Calculated properties

crystal  case  method  remark  CQ(⁶⁹Ga) [MHz]  quadrupolar asymmetry parameter ηQ  atomic spin population (Voronoi partitioning) [electrons]  local s-channel spin population (PAW-sphere projection) [electrons]  Np↑ − Np↓ in the atom's PAW sphere [electrons]  d-orbital spin population in the atom's PAW sphere [electrons]
hexagonal GaN  (Mn(Ga)–N(i)) defect complex, charge 0, spin 5/2, about C1 symmetry, nucleus: Ga with 4 N at 1.85 to 1.92 Å, 3.62 Å from the atom with the most spin  HSE06  a state with opposed spins is lower; not HSE06's ground state  24.7  0.12  -0.013  -0.007  -0.021  0.005